1. TiNbRu₂Al₄ (P4̄m2): WC density of states within about 0.4 eV of the Fermi energy 0.412 states/eV per atom
2. Ti₄Al₂BiSb (Pmmm), 1 + 1 superlattice: PET-OMat-S (machine-learned potential) V/N 18.5 Å³/atom